indium gallium zinc oxide (space group R3m), As-for-O substitution, ordered model, (1 Ga + 3 Zn)-coordinated O site, neutral, 1 unpaired electron, averaged over directions by HSE06 (partly with r2SCAN force constants) + T-matrix and Boltzmann transport (remark: the same calculation in r2SCAN missed its lab check; leaves out scattering by the defect's spin or reorientation; the real, disordered material conducts heat much less well) → lattice thermal conductivity at 300 K for a defect concentration of 1 × 10¹⁷ cm⁻³ 24.6 W/(m K), κL at 300 K with 1 × 10¹⁸ defects/cm³ 24.2 W/(m K), kL (300 K, defect conc. 1e19 cm⁻³) 21.4 W/(m K), lattice heat conductivity for 1 × 10²⁰ defects per cubic centimetre at 300 K 13.9 W/(m K)
diamond-cubic germanium, S on a lattice site, charge +2, no free-carrier scattering by PBEsol (partly with r2SCAN force constants) + T-matrix and Boltzmann transport (remark: the same calculation in r2SCAN missed its lab check on dopants that give free carriers; from a small supercell, whose images affect the defect strongly; the host's gap nearly or wholly closes in this functional; the force constants are rough; sensitive to a small gap between the defect's levels) → lattice thermal conductivity at 300 K for a defect concentration of 1 × 10¹⁷ cm⁻³ 49.9 W/(m K), κL at 300 K with 1 × 10¹⁸ defects/cm³ 49.8 W/(m K), kL (300 K, defect conc. 1e19 cm⁻³) 48.4 W/(m K), lattice heat conductivity for 1 × 10²⁰ defects per cubic centimetre at 300 K 39.7 W/(m K), lattice part of the thermal conductivity at 300 K with 1 × 10²¹ defects per cm³ 20.3 W/(m K)
ZB gallium arsenide, F in an interstitial position, charge +1, no free-carrier scattering, 1e20 defects/cm³ by r2SCAN + T-matrix and Boltzmann transport (remark: this method missed its lab check on dopants that give free carriers; the defect's scattering is probably a little low; rough, as an atom is too loosely held to be harmonic; its structure depends on the supercell's size) → κL (300 K, massless defect, IFC perturbation only) 23.3 W/(m K)
bixbyite In2O3 (space group Ia-3), Mo on In's site, C2-symmetric In site, charge +2, 1 unpaired electron, no free-carrier scattering, 1e20 defects/cm³ by PBEsol (partly with r2SCAN force constants) + T-matrix and Boltzmann transport (remark: the same calculation in r2SCAN missed its lab check on dopants that give free carriers; the defect's scattering is probably a little low; leaves out scattering by the defect's spin or reorientation; the force constants are rough; sensitive to a small gap between the defect's levels) → κL (300 K, boundary MFP 20 nm) 3.24 W/(m K), κL (300 K, boundary MFP 100 nm) 5.28 W/(m K), κL (300 K, boundary MFP 1000 nm) 8.90 W/(m K)